Simulation summary

Task: estimate the HSE06 result for Sb-site Te (Te_Sb) in AlSb (q = +1).
Answer: shortest Te–Al distance around Te (×4) 2.76 Å and force constant k of the Te–Al stretch (4 nearest Al atoms) 2.8 eV/Å²

Q: What does rev-vdW-DF2 give for an adlayer of acac on Ni/Si-terminated NiSi(111) (1.54 nm² cell, acac: acetylacetonate) (remark: not checked against measurements; a forced packing, past saturation)?
A: The average formation energy per adsorbate at a coverage of 3.2 nm⁻², relative to gas-phase CH4, H2O and H2 is 3.86 eV.

Q: What does ωB97M-V//r2SCAN+rVV10 give for the reaction Ni* + H(Me2amd)(g) → Ni(Me2amd)* + H* (on O) (Me2amd = N,N'-dimethylacetamidinate) at a top Ni atom (originally bonded to 5 O) on clean (100) surface of NiO (lateral cell area of 1.38 nm²) (remark: not checked against measurements)?
A: The reaction energy of ligand uptake is -1.22 eV.

Q: What does rev-vdW-DF2 give for atomic H adsorbed on Al/Ni-terminated NiAl(110) precovered with 2.4 (Cp) per nm² (1.64 nm² cell) (remark: this method missed its lab check on clean surfaces; the search may have missed a lower arrangement of the layer; the clean surface's cell may differ in width)?
A: The weakening of adsorption relative to the clean surface (positive if weaker) is 0.02 eV.